Calculated properties

Within DFT-PBEsol, the (10-10) face of Cu4Pd7Ti (P-3m1, No. 164) (7.4 Å film) is found to have a density of states within about 0.2 eV of the Fermi level of 0.564 states/eV per atom.
Within DFT-PBEsol, the (11-20) face of CuScSe2 (P3m1, No. 156) (3.9 Å film) is found to have an electron affinity of 3.90 eV.
Within DFT-PBEsol, WInO4 (C2/m) is found to have a volume of 11.9 Å³ per atom.
Within DFT-HSE06, the (0 0 1) face of Nb2Ti3 (I4/mmm, No. 139) (21.8 Å film) is found to have a work function of 3.35 eV.